Simulation summary

crystal, space group, system, functional, result
LaNiCd, Cmcm, -, "r²SCAN+DMFT at 600 K with a fixed double counting, paramagnetic", "DMFT spectral gap in the paramagnetic state 0.0 eV; mass enhancement m*/m from DFT+DMFT 1.08; DMFT Sommerfeld coefficient per mole of formula units 5.0 mJ/(mol K²); largest DMFT instantaneous local moment m_inst along the spin quantisation axis 0.97 μ_B; maximum persistent local moment μ_loc (one Cartesian component, paramagnetic DMFT) 0.04 μ_B"
Mn3Al2B2, Cmmm, "double counting: fixed, kelvin: 600", r²SCAN+DMFT at 600 K with a fixed double counting, magnetic-ion share of the DMFT DOS at the gap edge where that share is smaller (0 if gapless or if a wide band sets the gap) 0.00 %
Na2PdS2(0 2 1) surface, Cmc21, -, r²SCAN+rVV10, E_surf 0.55 J/m²
Ru4Pt3, P-3m1, NM calculation, r²SCAN, E_form 0.00 eV/atom
Cd3O2S, Cc, -, derived from DFT (r²SCAN), band gap of the r2SCAN starting point for G0W0 0.42 eV
TlPaO3, Pm-3m, -, HSE, calculated E_gap 4.13 eV
Hg2CdS3, Cc, (22-1) surface, r²SCAN+rVV10, E_surf 0.48 J/m²
murdochite-type Ni6MnO8, Fm-3m, start: r²SCAN, spin-polarised G0W0@r²SCAN, energy separation from the CBM up to the lowest empty d state in one-shot GW on r2SCAN 0.00 eV
Ti2TaGe2, P4/mbm, -, r²SCAN, K_0 163 GPa
Li2ThN2, P-3m1, -, HSE, calculated E_g^dir 3.46 eV
Tb2Rh9B6, P6/mmm, -, r²SCAN, E_form -0.71 eV/atom
LiYAsH(1 1 2) surface, P4/nmm, -, r²SCAN+rVV10, E_surf 1.09 J/m²
spinel MnRh2O4, -, -, r²SCAN, K_0 190 GPa
TiVGaN, P-3m1, -, r²SCAN, ρ 6.21 g/cc; ΔE vs. competing phases 37 meV per atom; cohesive energy per atom 5.34 eV/atom; electronic DOS g(E_F) 0.45 per eV per atom
CeCrN2, Pnma, -, r²SCAN, "largest atomic magnetic moment 2.30 μ_B; saturation magnetic polarisation J_s 0.00 T; lowest energy among non-FM spin configurations, referenced to FM -240 meV per magnetic atom"
YNiSn, P-62m, -, r²SCAN, ρ 7.42 g/cc; ΔE vs. competing phases 25 meV per atom; cohesive energy per atom 4.68 eV/atom; electronic DOS g(E_F) 0.36 per eV per atom